Simulation summary

free pair of neutral lithium and tantalum atoms, lowest state found, impact parameter b = 0, vs. Ecm; scalar-relativistic CCSD(T) (remark: not checked against measurements; lacks spin-orbit coupling, which matters here); distance of closest approach at 1 eV 1.825 Å; distance of closest approach at 3 eV 1.572 Å; distance of closest approach at 10 eV 1.246 Å; distance of closest approach at 30 eV 0.999 Å; distance of closest approach at 100 eV 0.740 Å
2H-MoS2 (P63/mmc), interstitial H; r2SCAN+rVV10 with HSE06 band edges (remark: a charge may not be stable; such peaks were too low in GaN; not checked against measurements); emission peak energy for radiative hole capture in charge state 0 0.45 eV
hydroxylated β-Ga2O3(010) slab with initial terminal and bridging OH densities of 5.8 and 5.8 nm⁻², respectively, and Cl in place of 8.7 OH per nm², reaction OH(surface) + 1/2 Cl2(g) → Cl(surface) + 1/2 O2(g) + 1/2 H2(g), 1.37 nm² surface cell; r2SCAN+rVV10 (remark: not checked against measurements; a rebuilt layer, which a real surface needn't reach); integral reaction energy at this coverage, averaged from zero coverage 1.40 eV
transition state in the aqueous cleavage of the Sn-N bond of Sn(OH)3-NHSn(OH)3 (a cluster model of the oxidised surface of a nitride of Sn) by OH⁻, 3 further explicit waters, etchant at 1 mol/L, hydrolysis; at this point: Sn-N breaks; ωB97M-V/SMD//B3LYP-D4; Sn(central)–N(leaving) Wiberg index 0.05; intrinsic atomic orbital (IAO) charge on the Sn center 1.94 e; IAO-derived partial atomic charge on the N being displaced -1.00 e
amorphous SiO2 with 4.1 OH/nm², bis(cyclopentadienyl)dihydridomolybdenum adsorbed on a full inhibitor layer of (dimethylamino)trimethylsilane (bound by SiMe3(NMe2) + H* → SiC3H9* + C2H7N; 2.8 per nm²), less one molecule per cell,, surface cell area 1.45 nm², p = 10 Pa; transition-state theory on optB88-vdW//r2SCAN+rVV10 (remark: not checked against measurements; one patch of a glass that a learned potential made; the slab has a lower form; with estimated vibrations); log10 of the equilibrium fractional coverage of the molecular (non-dissociated) precursor state at 250 °C, ignoring its reactions -5.0
gas-phase dissociation CH2NHMe → NHMe + CH2, parent molecule: methylaminomethyl radical; CCSD(T)//ωB97X-D3(BJ) (remark: not checked against measurements); bond strength (BDE, 0 K) 4.19 eV
free pair of neutral helium and gallium atoms, lowest state found, impact parameter b = 0, vs. Ecm; scalar-relativistic PBE0 (remark: not checked against measurements); distance of closest approach at 1 eV 1.717 Å; distance of closest approach at 3 eV 1.380 Å; distance of closest approach at 10 eV 1.063 Å; distance of closest approach at 30 eV 0.817 Å; distance of closest approach at 100 eV 0.569 Å; distance of closest approach at 300 eV 0.3748 Å
beta-silicon nitride (#176), Ge_{Si}-v_{N} associate, 3-fold Si-coordinated N site, mean distance 1.73 Å, total magnetic moment 1 μB for q = 0 and 0 μB for q = -1, metastable configuration for q = -1; HSE06 (remark: such barriers missed their lab check, and real ones can be far lower); classical activation energy for electron capture at charge 0, from the CC diagram 0.82 eV; Marcus barrier for conduction-band electron capture by the 0 charge state 0.70 eV; Eb (Marcus), hole capture, q = -1 0.86 eV
aqueous cleavage of the Si-O bond of Si(OH)-O at a bridgehead of the cage Si(OSiH2O)3SiH (a cluster model of SiO2) by HF, explicit solvation by 3 further H2O, 1 mol dm⁻³ etchant, by an associative mechanism; ωB97M-V/SMD//B3LYP-D4 (remark: this method missed its lab check); free energy of the pre-reaction complex with respect to the isolated reactants at 25 °C 28.7 kJ/mol; ΔG‡(TS1) vs. separated reactants (Si–F formation + H transfer, 25 °C) 57.1 kJ/mol; Gibbs free energy change for forming the intermediate adduct from the separated reactants at 25 °C 47.6 kJ/mol; ΔG of the product complex vs. separated reactants (25 °C) 2.0 kJ/mol
Cu (copper) (#225), substitutional Si-Cl pair (both on Cu sites), supercell, N_sites = 108; r2SCAN; Si–Cl distance in the lowest-energy configuration found 3.75 Å
Ga(tBu)3 adsorbed on hydroxylated α-Al2O3(0001), with 15.3 bridging OH per nm², intact molecule, surface coverage 0.73 nm^-2; RPBE-D3//r2SCAN+rVV10 (remark: not checked against measurements); electronic adsorption energy ΔE_ads, exothermic negative -0.98 eV
an isolated pair of neutral S and In atoms, lowest electronic state found, classical scattering by the repulsive part of the potential, by centre-of-mass energy; scalar-relativistic ωB97M-V (remark: not checked against measurements; the basis may hold a barely bound electron too tightly); transport cross section at 3000 eV 0.623 Å²
polar orthorhombic Hf0.5Zr0.5O2 (space group 29) with cation-site La at 12.5% and compensating O vacancies on 3.12% of the O sublattice, zero stress, single Hf14Zr14La4O62 SQS, single domain, axis 1 ∥ long axis, axis 3 ∥ P (fluorite reference); PBEsol (remark: not checked against measurements); stiffness matrix element C11 301 GPa; stiffness matrix element C22 337 GPa; stiffness matrix element C33 356 GPa; stiffness matrix element C23 129 GPa; stiffness matrix element C13 115 GPa; stiffness matrix element C12 121 GPa
non-crystalline In–Ga–Zn oxide with [In]:[Ga]:[Zn] = 2:1:2, In atom (neighbours O at 2.09, 2.12, 2.13, 2.18, 2.18 and 2.26 Å; nearest metal Ga at 2.89 Å; 6.94 Å from the defect) at an O vacancy holding one H (charge 0; as H on metal; the missing O was bonded to 2 In and 2 Zn; nearest metals Zn at 1.9 Å, In at 2.1 Å, In at 2.3 Å, Zn at 2.4 Å and Ga at 2.7 Å); r2SCAN (remark: not checked against measurements; a learned potential made the glass; it may ionize in a larger cell; this method's Ga and In couplings were 30 to 70% too small in two measured radicals; the isotropic part lacks core polarization; this form is never the stable one in HSE06); isotropic hyperfine interaction with the indium-115 nucleus 65.8 MHz; weakest principal hyperfine coupling to the indium-115 nucleus 65.3 MHz; ¹¹⁵In hyperfine coupling tensor principal component (intermediate in magnitude) 65.4 MHz; strongest principal hyperfine coupling to the indium-115 nucleus 66.6 MHz
SnS2 monolayer supported on a polar α-In2Se3-like Ga2S3 monolayer, 1×1-on-1×1 interface, polar layer strained to the common lattice, its dipole oriented away from the SnS2 adjoining its hexacoordinate side; rev-vdW-DF2 with spin-orbit coupling (remark: not checked against measurements); computed energy gap 1.40 eV
gaseous GeCl(NMe2)2, name: chlorobis(dimethylamido)germanium; binary-encounter-Bethe (BEB) theory on Hartree-Fock orbitals with an ωB97M-V threshold (remark: not checked against measurements; its ionization threshold is unsure); total ionisation cross section σ_ion for 50 eV electrons 20.2 Å²; total ionisation cross section σ_ion for 70 eV electrons 21.4 Å²; total ionisation cross section σ_ion for 100 eV electrons 20.8 Å²; total ionisation cross section σ_ion for 200 eV electrons 16.4 Å²; total ionisation cross section σ_ion for 500 eV electrons 9.54 Å²; total ionisation cross section σ_ion for 1000 eV electrons 5.76 Å²
aqueous cleavage of the Si-O bond of Si(CH2SiH3)(OH)2-OSiH3 (a cluster model of a low-k film or a silane's monolayer) by HF with H3O⁺, with 3 extra waters treated explicitly, 1 mol L⁻¹ preassembled etchant, via an associative path other than the lowest path identified; LC-ωPBE-D3(BJ)/SMD//B3LYP-D4 (remark: this method missed its lab check); overall free-energy barrier ΔG‡ (25 °C, largest climb from the reactants or any earlier minimum) 71.2 kJ/mol
surface reaction CHCHO_ads → C2H2_ads + O_ads on single-crystal Pt(111); optB88-vdW//rev-vdW-DF2 (remark: the same calculation in rev-vdW-DF2 missed its lab check); activation barrier relative to the adsorbed reactant 1.76 eV
B2 TiOs (Pm-3m), r2SCAN structure; PBEsol; G/A (ballistic) across (001) 0.391 ×10¹⁵ S/m²; G/A (ballistic) across (110) 0.394 ×10¹⁵ S/m²; G/A (ballistic) across (111) 0.397 ×10¹⁵ S/m²
the first transition state in the aqueous cleavage of the Si-O bond of Si(CH3)3-OSi(OH)3 (a cluster model of a silylated oxide or low-k film) by HF, 3 further explicit waters, etchant at 1 mol/L, associative path; at this point: Si-F forms and 2 H transfers; ωB97M-V/SMD//B3LYP-D4; Si(central)–O(leaving) Wiberg index 0.48; intrinsic atomic orbital (IAO) charge on the Si center 1.53 e; IAO-derived partial atomic charge on the O being displaced -1.02 e; Wiberg bond index of the forming Si–F bond 0.27
substrate-free film of 6 cation layers cut parallel to (10-10) from a wurtzite-type AlN crystal (P63mc), double-sided adsorption, 1 H2O per side per (2×1) cell of 31 Å²; one-shot HSE06 on r2SCAN+rVV10 orbitals and geometries (remark: not checked against measurements; sensitive to the arrangement of H); shift in bulk-based ionization potential from the bare-slab value (averaged over both surfaces) -1.50 eV
4H-silicon carbide (#186), Se_{C}, 4H polytype, C(h) site, q = +2, no phonon-carrier scattering, defect concentration 1×10²⁰ cm⁻³, directionally averaged; PBEsol (partly with r2SCAN force constants) + T-matrix and Boltzmann transport (remark: the same calculation in r2SCAN missed its lab check on dopants that give free carriers; the defect's scattering is probably a little low); lattice contribution to thermal conductivity at room temperature including boundary scattering with Lb = 20 nm 23.9 W m-1 K-1; lattice contribution to thermal conductivity at room temperature including boundary scattering with Lb = 100 nm 49.0 W m-1 K-1; lattice contribution to thermal conductivity at room temperature including boundary scattering with Lb = 1000 nm 82.5 W m-1 K-1
amorphous indium zinc oxide with an atomic In:Zn ratio of 5:1, interstitial H (charge 0; as H on metal; nearest metals In at 2.0 Å, In at 2.1 Å, Zn at 3.1 Å, In at 3.2 Å and In at 3.5 Å); LAK on r2SCAN geometries (remark: not checked against measurements; a learned potential made the glass; the structure isn't a minimum in HSE06; this form is never the stable one in HSE06); square root of the second central moment of the full EPR spectrum due to In, Ga and H hyperfine interactions 45.4 mT; standard deviation of the full EPR spectrum due to In, Ga and H hyperfine splittings excluding the largest-contributing nucleus 31.9 mT; fractional spin participation ratio in a supercell of approximately 170 atoms 0.036
the gas-phase reaction Mo(N(CH3)2)4 → Mo(CH3NCH2)(N(CH3)2)2 + HN(CH3)2; RPBE//PBE0-D3(BJ) (remark: not checked against measurements); 298 K enthalpy of reaction 95.3 kJ/mol
gaseous triphenylbismuth (BiPh3), C atom (bonded to H and 2 C; the 3rd highest in binding energy of 3 such; one of 6 alike), isolated gas-phase molecule; r2SCAN ΔSCF on r2SCAN+rVV10 geometries (remark: its lab check passed, but lacked some of these elements); C 1s binding energy (referenced to the vacuum level, calibrated to one measured line) 289.70 eV; C 1s chemical shift referenced to the carbon atom bonded to 4 H in the free CH4 molecule -1.14 eV; C 1s XPS shift due to initial-state effects, relative to C with 4 bonded H neighbors in CH4 vapor 0.69 eV; final-state relaxation contribution to the C 1s chemical shift from carbon bonded to 4 hydrogen atoms in the free CH4 molecule -1.83 eV
a free-standing (-111) film of 6 cation layers cut from monoclinic (P21/c) HfO2, bare, doped with 1 Ca for Hf and 1 O vacancy per 44 Å² cell, dopants in the second cation layer; r2SCAN+rVV10 (remark: this method missed its lab check); segregation energy from the film's middle (negative if favorable) -0.458 eV per Ca
gas-phase dissociative ionization e⁻ + GaCl(OEt) → Ga(OEt) + Cl⁺ + 2 e⁻; ωB97M-V//ωB97X-D3(BJ) (remark: not checked against measurements); thermochemical reaction threshold ΔE(0 K) 15.09 eV
AlHCl2 on the Al-terminated (110) surface of Al3Ti; detailed balance with unit sticking on r2SCAN+rVV10//rev-vdW-DF2 (remark: the same calculation in rev-vdW-DF2 missed its lab check on binding energies); log10(kd/s⁻¹) for desorption at 200 °C -4.8; log10(kd/s⁻¹) for desorption at 300 °C -1.1; log10(kd/s⁻¹) for desorption at 400 °C 1.6
free pair of neutral niobium and lutetium atoms, state: lowest found, energy reference: free atoms; scalar-relativistic r2SCAN (remark: not checked against measurements); V(r = 0.8 Å) 578.5 eV; V(r = 0.9 Å) 347.1 eV; V(r = 1 Å) 209.9 eV; V(r = 1.1 Å) 128.8 eV; V(r = 1.2 Å) 80.18 eV; V(r = 1.3 Å) 50.22 eV
an extra Ta atom in amorphous TiN, relaxed from the largest voids, mean over sites; r2SCAN (remark: a learned potential made the glass); Bader effective charge of Ta at its stable site, positive for electron loss 1.59 e; Bader atomic volume of Ta in the relaxed resting position 12.9 Å^3; local moment on the Ta atom at its resting site 0.0 μ_B; minimum interatomic distance to Ta at its resting site 2.04 Å
TiN(001)/HfO2(010)/TiN(001) heterostructure with HfO2 in the monoclinic phase, Hf atom (bonded to 6 O at 2.07 to 2.28 Å; 5.4 Å into the monoclinic HfO2(010) from the electrode's outer plane) in a stack; r2SCAN (remark: one small model of the interface; the stack has a lower, rebuilt form); ground-state Bader charge of Hf 2.37 e
gaseous Se(SiMe3)F, name: fluoro(trimethylsilyl)selenium; ωB97M-V//ωB97X-D3(BJ); positive-ion energy change on relaxing from the neutral's geometry -0.33 eV; energy change of the anion on optimisation from the neutral geometry to a rearranged minimum -1.91 eV